Computed values

| Formula | Space group | Case | Theory | Remark | Suppression of the phonon thermal conductivity at 300 K [%] | Defect-induced thermal resistivity at 300 K [m K/kW] |
|---|---|---|---|---|---|---|
| zinc-blende GaP | - | Sb-for-Ga substitution, charge +2, no free-carrier scattering, 1e20 defects/cm³ | HSE06 (partly with r2SCAN force constants) + T-matrix and Boltzmann transport | the same calculation in r2SCAN missed its lab check on dopants that give free carriers; the defect's scattering is probably a little low | 44 | 7.0 |
| 4H-SiC | - | Na-for-C substitution, 4H polytype, hexagonal (h) C site, charge +3, Na relaxed off the site, like an interstitial beside a vacancy, no free-carrier scattering, 1e20 defects/cm³, averaged over directions | PBEsol (partly with r2SCAN force constants) + T-matrix and Boltzmann transport | the same calculation in r2SCAN missed its lab check on dopants that give free carriers; the defect's scattering is probably a little low; from a small supercell, whose images affect the defect strongly; rough, as a distortion around the defect is nearly unstable | 70 | 5.6 |
| monoclinic HfO2 | P21/c | Hf vacancy, charge -4, no free-carrier scattering, 1e20 defects/cm³, averaged over directions | r2SCAN + T-matrix and Boltzmann transport | this method missed its lab check on dopants that give free carriers; the defect's scattering is probably a little low; the change in the bonds probably reaches beyond the atoms calculated; the host's anharmonic force constants fit less well than usual; a lower structure may have been missed; this charge state may not be the stable one | 36 | 44 |
| zincite (ZnO) | - | In-for-Zn substitution, charge +1, no free-carrier scattering, 1e20 defects/cm³, averaged over directions | HSE06 (partly with r2SCAN force constants) + T-matrix and Boltzmann transport | the same calculation in r2SCAN missed its lab check on dopants that give free carriers; the defect's scattering is probably a little low | 22 | 5.3 |
| monoclinic Ga2O3 | - | Sc-for-Ga substitution, octahedral Ga site, neutral, 1e20 defects/cm³, averaged over directions | r2SCAN + T-matrix and Boltzmann transport | this method missed its lab check; probably a little high, from the phonon mesh | 3.0 | 1.7 |
| Mg1 O1 | Fm-3m | N-for-O substitution, neutral, 1 unpaired electron, 1e20 defects/cm³ | r2SCAN + T-matrix and Boltzmann transport | this method missed its lab check; leaves out scattering by the defect's spin or reorientation; the change in the bonds probably reaches beyond the atoms calculated | 18 | 4.0 |
| Ga1 In1 O4 Zn1 | R3m | W-for-Ga substitution, ordered model, charge +3, no free-carrier scattering, 1e20 defects/cm³, averaged over directions | PBEsol (partly with r2SCAN force constants) + T-matrix and Boltzmann transport | the same calculation in r2SCAN missed its lab check on dopants that give free carriers; the defect's scattering is probably a little low; the real, disordered material conducts heat much less well; probably a little high, from the phonon mesh | 28 | 17 |
| c-BN | - | Sb-for-B substitution, charge +2, no free-carrier scattering, 1e20 defects/cm³ | HSE06 (partly with r2SCAN force constants) + T-matrix and Boltzmann transport | the same calculation in r2SCAN missed its lab check on dopants that give free carriers; the defect's scattering is probably a little low; from a small supercell, whose images affect the defect strongly | 65 | 2.0 |